Calculated properties

[PET-OMat-S (machine-learned potential)] Zn6S4SeTe [P3m1], Sb substituting for Te, 1 in 4: substitution energy = 1.13 eV
[rev-vdW-DF2] PbSnSe3, sheet: density of states within about 0.4 eV of the Fermi level = 0.370 states/eV per atom